Computed values

Calculations on O interstitial at the Σ3 (112)[1-10] symmetric tilt grain boundary in CsCl-type IrAl (0.88 nm² per solute atom) with DFT-PBEsol (remark: not checked against measurements) yield a segregation energy from an interstitial site in bulk IrAl (negative if bound) (most stable site) of -1.83 eV.